Q: What does r2SCAN+rVV10 give for Ba₃SnP₄ (Pnma, No. 62)?
A: The mean Bader basin volume (Ba) is 28.3 Å³, the mean Bader basin volume (Sn) is 21.9 Å³ and the mean Bader basin volume (P) is 32.0 Å³.

Q: What does DFT-r2SCAN give for Hf₂NiAl₈ (P4/mmm, No. 123)?
A: The electrons per atom (filled shells, Hf 5d) is 3.5, the band centre from the Fermi level (filled shells, Hf 5d) is -2.98 eV, the electrons per atom (filled shells, Ni 3d) is 8.9, the band centre from the Fermi level (filled shells, Ni 3d) is -3.10 eV, the electrons per atom (filled shells, Al 3p) is 2.2 and the band centre from the Fermi level (filled shells, Al 3p) is -4.20 eV.

Q: What does DFT-r2SCAN give for CaAg₃Al₅ (Cmcm, No. 63)?
A: The width of hyperbolic range is 0.00 eV and the mean interband ε2 from 800 to 2500 nm is 45.

Q: What does DFT-r2SCAN give for CaYGa₂ (P4/mmm, No. 123)?
A: The mean Bader basin volume (Ca) is 14.6 Å³, the mean Bader basin volume (Y) is 17.4 Å³ and the mean Bader basin volume (Ga) is 30.9 Å³.

Q: What does DFT-HSE06 give for KMn₅Br₁₂ (C2/m, No. 12)?
A: The calculated band gap is 0.0 eV.

Q: What does r2SCAN+rVV10 give for KLiNpBr₅ (C2/c, No. 15)?
A: The electron density of states mass is 21 m_e, the effective density of conduction states at 300 K is 2.4e+21 per cm³, the distance to the next conduction band of its spin is 0.00 eV, the distance to the conduction bottom of the other spin is 0.79 eV, the hole mass is 7.9 m_e and the hole density of states mass is 4.3 m_e.

Q: What does r2SCAN+rVV10 give for MgZn₂Br₆·6H₂O (Immm, No. 71)?
A: The hole mass (along a) is 1.3 m_e, the hole mass (along c) is 13 m_e and the hole mass (along b) is 15 m_e.

Task: estimate the DFT-r2SCAN result for Sr₂Pt₂Au (Immm, No. 71).
Answer: nearest neighbours (Pt–Pt) 2.68 Å, nearest neighbours (Pt–Au) 2.78 Å and nearest neighbours (Sr–Pt) 3.10 Å

Q: What does DFT-r2SCAN give for La2Ir3PdSn4 (P-4m2)?
A: The interband ε2 (3 eV) is 9.2 and the interband ε2 (5 eV) is 7.4.

Task: estimate the DFT-r2SCAN result for Ba₄Rh₃O₁₀ (P2₁/c, No. 14).
Answer: shear modulus 43.1 GPa, Young's modulus 113 GPa, Poisson ratio 0.31, density 6.65 g/cm³, hydrostatic bulk modulus 101 GPa and universal anisotropy index 0.07

Q: What does DFT-r2SCAN give for Fe₆CoAl (P4/mmm, No. 123)?
A: The magnetisation is 2.15 T and the spin polarisation at Fermi level is -22 %.

Q: What does DFT-r2SCAN give for Ti₄MoCo₃ (P4/mmm, No. 123)?
A: The permittivity at 633 nm (ε1) is 6.6 and the permittivity at 633 nm (ε2) is 24.

Task: estimate the DFT-r2SCAN result for Rh₂AuZn₃ (Cmmm, No. 65).
Answer: interband ε2 (0.5 eV) 37, interband ε2 (0.75 eV) 34, interband ε2 (1 eV) 32, interband ε2 (1.25 eV) 30, interband ε2 (1.5 eV) 26 and interband ε2 (2 eV) 19

Task: estimate the DFT-r2SCAN result for CoIrTe₆ (R3̄, No. 148).
Answer: plasma frequency 3.13 eV, rms Fermi velocity 4.90 ×10⁵ m/s, resistivity times mean free path 26.2 ×10⁻¹⁶ Ω m², lowest plasma frequency 2.85 eV, highest plasma frequency 3.64 eV and resistivity times mean free path along best axis 20.4 ×10⁻¹⁶ Ω m²

Q: What does r2SCAN+U give for NiReF₆ (R3̄, No. 148)?
A: The mean electron effective mass is 9.10 m_e.

Q: What does DFT-r2SCAN give for Hf5CoZn4 (P4/mmm)?
A: The states at the Fermi level is 0.62 per eV per atom.